DFT results

Formula; Case; Method; Remark; Result
a-Al25Hf12.5O62.5; substitutional silicon impurity at the oxygen site (Si_O), average over sites; HSE06 hybrid DFT; "this method failed its lab check; a learned potential made the glass"; "double acceptor level (2-/1-) above E_v 4.36 eV; double acceptor level (2-/1-) below E_c 1.37 eV; transition level (0/2+) above E_v 3.96 eV; transition level (0/2+) below E_c 1.77 eV; transition level (2-/0) above E_v 4.47 eV; transition level (2-/0) below E_c 1.26 eV"
a-Hf18.18N18.18O45.45Si18.18; substitutional tungsten impurity at the hafnium site (W_Hf), average over sites; HSE06 hybrid DFT; "this method failed its lab check in oxides; a learned potential made the glass"; "double donor level (1+/2+) above E_v 2.00 eV; double donor level (1+/2+) below E_c 2.39 eV; donor level (0/1+) above E_v 2.75 eV; donor level (0/1+) below E_c 1.64 eV; acceptor level (1-/0) above E_v 3.65 eV; acceptor level (1-/0) below E_c 0.73 eV"